r2SCAN with HSE06 band edges predicts that Mo_Si in zircon-type ZrSiO4 (remark: a charge may not be stable; the carriers may be the host's own) has a minimum stable charge q_min of -4 e.

PBE0-D3(BJ)/SMD//B3LYP-D4 gives the aqueous cleavage of the Si-Si bond of SiH(OH)-SiH2 in the ring SiH(OH)(SiH2)5 (a cluster model of amorphous silicon) by water (in neat water with 3 additional explicit waters, direct route without adduct formation) (remark: this method missed its lab check) a free energy of the pre-reaction complex with respect to the isolated reactants at 25 °C of 5.5 kJ/mol, a ΔG‡ relative to separated reactants at 25 °C (TS1: Si–O forming, Si–Si breaking, H transfer) of 90.3 kJ/mol, a free energy at 25 °C of the bond-cleaved intermediate with a new group on the centre, relative to the isolated reactants of 75.1 kJ/mol, a G(TS2, 2 H transfers) − G(separated reactants) at 25 °C of 73.0 kJ/mol and a product-complex free energy at 25 °C, referenced to the free reactants of -56.4 kJ/mol.

r2SCAN+rVV10//rev-vdW-DF2 gives H2(ads) on Mo(110) with an initial acetylacetonate coverage of 1.7 per nm² (1.75 nm² cell, acac: acetylacetonate) (remark: the same calculation in rev-vdW-DF2 missed its lab check on clean surfaces; the search may have missed a lower arrangement of the layer) an E_ad (negative = bound) of -0.54 eV.

RPBE on rescaled r2SCAN geometries gives a suspended 1.02 nm diameter [100]-oriented nanowire of triniobium aluminide (space group #223) (24 atoms per unit cell, composition Al6Nb18, T = 300 K, transport along the wire axis) (remark: not checked against measurements) a ballistic conductance for a Fermi level shift of -0.2 eV of 3.35 G₀, a ballistic conductance for a Fermi level shift of -0.1 eV of 3.50 G₀, a ballistic conductance for a Fermi level shift of +0.1 eV of 3.87 G₀ and a ballistic conductance for a Fermi level shift of +0.2 eV of 3.27 G₀.

LDA gives polar orthorhombic (Pca21) ZrO2 with Ca on 6.25% of the cation sites and Mo on 6.25% of the cation sites (stress-free, one quasi-random Zr28Ca2Mo2O64 cell, uniform polarization reversal with the polar and spacer layers swapping roles) (remark: the same calculation in r2SCAN+rVV10 missed its lab check; real films switch at far lower fields) an E_c (intrinsic, max. path slope, forward) of 9.0 MV/cm and an intrinsic coercive field for backward switching, from the steepest slope of the energy path of 8.9 MV/cm.

HSE06 gives Sb_Ga in zinc-blende gallium phosphide (charge -1, spin 1/2, about C3v symmetry, nucleus: P with 4 Ga at 2.36 to 2.37 Å, 3.85 Å from the atom with the most spin, mean of 3 alike) a Voronoi spin population of the atom of 0.012 electrons, a local s-channel spin population (PAW-sphere projection) of 0.002 electrons, an integrated p spin density inside the atomic PAW sphere of 0.002 electrons and a d-projected spin magnetization within the atom's PAW sphere of 0.001 electrons.

r2SCAN molecular dynamics gives the recoil ejection of HfBr from the surface of amorphous HfO2 initially with 6.7 OH per nm², after 0.8 per nm² of the OH were replaced with Br (single trajectory, recoil energy 15.79 eV, whole HfBr group kicked along the outward surface normal, 6 Hf–O bonds to the surface, group's Hf atom 2.37 Å below the topmost atom, 1.19 nm² cell, 0 K) (remark: may be off, as the trajectory didn't conserve energy well; a learned potential made the glass) a PE gain (t = 150.11 fs) of 8.35 eV, a PE gain (t = 184.43 fs) of 9.49 eV, a PE gain (t = 214.43 fs) of 10.06 eV, a PE gain (t = 243.85 fs) of 9.64 eV and a PE gain (t = 274.93 fs) of 10.17 eV.

r2SCAN on HSE06 geometries gives Ga on Al's site next to Mg on Al's site in θ-Al2O3 (space group C2/m) (charge 0, spin 1/2, on the Al site with 4 O at a mean 1.77 Å and the Al site with 6 O at a mean 1.93 Å, about C1 symmetry, nucleus: O with 3 Al at 1.76 to 1.90 Å, 2.92 Å from the atom with the most spin) (remark: HSE06, which gave the structure, may spread the hole too far) a C_Q(¹⁷O) of 1.98 MHz and a Voronoi spin population of the atom of 0.054 electrons.

harmonic transition-state theory on r2SCAN+rVV10//rev-vdW-DF2 gives the reaction Me-amd* → CH3NC(CH3)NCH2* + H* on Ru(10-15) precovered with 17.7 Si per nm² (1.35 nm² cell, Me-amd: N,N'-dimethylacetamidinate) (remark: the same calculation in rev-vdW-DF2 missed its lab check on clean surfaces' barriers; the surface itself rearranges; the layer rearranges into a lower form than its reference; the layer is metastable; a lower path, on which other bonds change too, may exist) a log10 of the forward rate coefficient in s⁻¹ at 200 °C of -3.6, a log10 of the forward rate coefficient in s⁻¹ at 300 °C of -0.7 and a log10 of the forward rate coefficient in s⁻¹ at 400 °C of 1.3.

r2SCAN on r2SCAN+rVV10 geometries gives 2H-MoS2 (P63/mmc) with Cl on 6.25% of the S sites (2.3×10²¹ cm⁻³) (bulk layered crystal, periodic array of neutral dopants, at the undoped r2SCAN+rVV10 lattice, site symmetry 3m, no spin-orbit coupling) (remark: not checked against measurements; another form is close in energy, and other methods may prefer it; its carriers are neither clearly free nor bound) a majority-spin energy shift due to doping of the lowest-lying state of the split conduction band bottom of -0.541 eV, a spectral weight (lowest level of the split CB edge, majority spin) of 16 %, a doping-induced conduction band edge shift ΔE_c for the second split level from the bottom (majority spin) of -0.197 eV, a spectral weight of level 2 (second-lowest in energy) of the split conduction band edge, majority spin of 33 %, a change on doping of the energy of the third-lowest level split off the conduction band edge, majority-spin channel of -0.095 eV and a SW of the third-lowest conduction-band-edge sublevel, majority spin of 25 %.

r2SCAN+rVV10 gives a germanium dangling bond back-bonded to three germanium atoms near the interface of SiO2 with Ge(001) (0.7 Å into the Ge from interface 1, total charge 0, reaction: Ge• + HCl → Ge-Cl + H) (remark: one path at one site in one model; the released atom ends up bonded, not free; an end point may not be fully relaxed; not checked against measurements) a formation energy of the final state from the neutral dangling bond and gas-phase HCl of -0.07 eV.

LDA + Landauer transport gives Mn-for-Sc substitution at the Σ11 (113)[1-10] STGB of L1₂-ordered Al3Sc (0.9 at/nm² of solute) (remark: the same calculation in r2SCAN missed its lab check on pure metals' clean boundaries; what a magnetic solute adds depends strongly on the functional; may not be converged) a spin-resolved specific resistance (spin up) of 3.46 fΩ m² and an AR_↓ of 3.46 fΩ m².

r2SCAN predicts that an In atom (bonded to 6 O; 3.47 Å from the defect) at an O vacancy holding one H (charge +1; as H on metal; the missing O was bonded to 4 Zn; nearest metals Zn at 1.9 Å, Zn at 1.9 Å, Zn at 2.0 Å, Zn at 2.5 Å and Zn at 3.5 Å) in amorphous indium-zinc oxide (1:2 In:Zn) (remark: such values missed their lab check, which had only other elements; a learned potential made the glass; the sign means little, as η is near 1) has a C_Q(¹¹⁵In) of -221 MHz and an EFG asymmetry parameter η of 0.94.

r2SCAN+rVV10 gives the band of the bend of SH bonded to Hf and Zn (the 2nd highest in wavenumber of 4 such; one mode per cell) at the reacting site after the step S-H* + HfCl4 → S-HfCl3* + HCl on zinc-blende ZnS(110) slab bearing two intact H2S, one SH and one H for every three surface Zn atoms (cell area 1.2 nm²) (remark: not checked against measurements; the product may have lower forms) an IR intensity per cell with the field normal to the surface of 1.9 km/mol.

PBEsol gives the band of the C-O stretch of O bonded to C and Hf (mixed with the rock of CH3 bonded to C; the higher in wavenumber of 2 such; one mode per cell) at the reacting site after the step O-HfCl3* + iPrOH → O-HfCl2(OiPr)* + HCl (earlier: HfCl4 binds at O-H and loses Cl as HCl) on low-cristobalite SiO2(101) (single-silanol coverage: 4.9 nm⁻²) (cell area 1.6 nm²) (remark: not checked against measurements; another conformer than in r2SCAN+rVV10; the product may have lower forms) an IR intensity per cell with the field normal to the surface of 68 km/mol.

HSE06 gives the Ga_Hf–Si_Hf complex in ordered Hf0.5Zr0.5O2 (space group #7) (polar orthorhombic phase, Hf and Zr in alternate (001) planes, charge 0, spin 1/2, about C1 symmetry, nucleus: Zr with 7 O at 2.04 to 2.33 Å, 3.45 Å from the atom with the most spin) (remark: a lower, rearranged state exists; the isotropic part is numerically unsure by about 3 MHz; the isotropic part lacks core polarization) an isotropic component of the ⁹¹Zr hyperfine tensor of 4.00 MHz.

PBEsol on r2SCAN+rVV10 geometries gives a slab model of the tetragonal ZrO2 (101) surface (P42/nmc, free-standing, 6 cation layers) (indices based on a 3.6 × 3.6 × 5.2 Å cell, 2 H2O uptake on each face, 2 Al on the Zr sublattice with 1 O vacancy per 45 Å² cell, dopants in the innermost layers) (remark: not checked against measurements; the doped film is only metastable; sensitive to the arrangement of H) a magnitude of the dopant-induced change in the vacuum potential step across the slab of 0.57 eV.

RPBE predicts that interfacial Cu replacing Sc in the CSL-matched Al3Sc(111)/AlN(000-1) interface with N-terminated wurtzite AlN (1 solute per 1.16 nm², 4:13 surface unit cell match, twist angle 13.9°, AlN strain 3.2% and 3.2%) (remark: the same calculation in r2SCAN missed its lab check; an idealized interface, with no sites tried inside the AlN; the conductor would break within itself first; the fracture surfaces are metastable; includes a transfer of charge that parted faces wouldn't have) has a Rice-Wang change in cleavage work per impurity atom (negative when embrittling), impurity left on the AlN side of the cleaved interface of 0.26 eV.

PBEsol predicts that an uncharged 180° domain wall in an SnS-type monolayer of Ge2STe (Ge and S above, Ge and Te below) (started on a row with a lower metal, two walls per 6 cells) (remark: not checked against measurements; the wall may be at a saddle, and functionals differ widely) has a DW energy E_DW (negative if the striped state is preferred) of 49.07 meV/Å and a maximum polar displacement between domain walls normalized to the single-domain value of 0.88.

LAK on r2SCAN geometries gives a Ga atom (bonded to 4 O; 3.15 Å from the defect) at an O vacancy (charge 0; the missing O was bonded to 2 Ga and 1 Zn; nearest metals Ga at 1.4 Å, Ga at 1.7 Å, Zn at 2.3 Å, Ga at 3.1 Å and Ga at 3.1 Å) in amorphous Ga-Zn oxide (Ga:Zn = 2:1) (remark: such values missed their lab check; a learned potential made the glass) a NQCC C_Q for Ga-71 of 13.0 MHz.

HSE06 on r2SCAN geometries predicts that an In atom (bonded to 5 O; to 6 O without the defect; 2.67 Å from the defect) at an O vacancy (charge +2; the missing O was bonded to 2 In, 1 Ga and 1 Zn; nearest metals In at 2.1 Å, Zn at 2.3 Å, Ga at 2.5 Å, In at 2.7 Å and In at 3.4 Å) in amorphous 4:2:3 indium-gallium-zinc oxide (remark: such values missed their lab check, which had only other elements; a learned potential made the glass) has a C_Q(¹¹⁵In) of 323 MHz.

HSE06 on r2SCAN geometries predicts that an In atom (bonded to 5 O; 3.88 Å from the defect) at an O vacancy (charge 0; the missing O was bonded to 3 In; nearest metals In at 1.5 Å, In at 1.9 Å, In at 2.7 Å, In at 2.8 Å and Zn at 2.9 Å) in amorphous indium-zinc oxide (5:1 In:Zn) (remark: such values missed their lab check, which had only other elements; a learned potential made the glass) has a C_Q(¹¹⁵In) of 211 MHz.

r2SCAN ΔSCF on r2SCAN+rVV10 geometries gives a Cl atom (in ClF2; bonded to 2 F, and to O of the surface) of reacted ClF3 (split into ClF2 (on O and Zn) and F (on Zn)) on hydroxylated wurtzite ZnO(0001), with 5.6 bridging OH per nm² (coverage 0.92 per nm²) (remark: not checked against measurements; the slab has an unscreened polarization field; other products may be lower; less sure, as electrons probably drifted into a level that the hole pulls down) a Cl 2p3/2 core-level shift with respect to Cl bound to 3 F atoms in gaseous ClF3 of -6.22 eV and a screening contribution to the Cl 2p3/2 binding energy shift with respect to Cl bound to 3 F atoms in gaseous ClF3 of -3.24 eV.

r2SCAN predicts that Mn-doped wurtzite ZnO with Mn on 33.3% of cation sites (stress-free, single Zn32Mn16O48 special quasirandom structure, collective polarization reversal through the hexagonal-BN-like intermediate) (remark: not checked against measurements; an electronic state is unsure; a structure has almost no gap, so the k-mesh may be too coarse) has a polarization switching barrier of 82.8 meV per formula unit and an energy difference between the reversed and initial states at fixed dopant positions of 0.1 meV per formula unit.